DFT results

zincblende boron nitride, chromium incorporated on the boron sublattice, charge +1, spin 1, about Td symmetry, nucleus: B with 4 N at 1.54 to 1.57 Å, 2.62 Å from the atom with the most spin, mean of 12 alike / r2SCAN on HSE06 geometries / nuclear quadrupole coupling constant of ¹¹B -0.44 MHz / Voronoi atomic spin population ρ 0.012 electrons